DFT results

InGaAlAs3 (space group Cm), Mg substituting for Ga (site 2 of 2), 1 in 6; DFT (r2SCAN); substitutional energy: 0.32 eV